Q: What does DD-PBE0 on HSE06 geometries give for the Mn–N complex (Mn_Ga–N_i) in GaN (gallium(III) nitride) (charge 0, spin 5/2, about C1 symmetry, nucleus: Ga with 4 N at 1.91 to 1.98 Å, 3.36 Å from the atom with the most spin) (remark: a state with opposed spins is lower; not HSE06's ground state; the isotropic part lacks core polarization)?
A: The isotropic ⁶⁹Ga hyperfine coupling a is 30.9 MHz and the axial ⁶⁹Ga hyperfine coupling b (A∥ = a + 2b) is 4.25 MHz.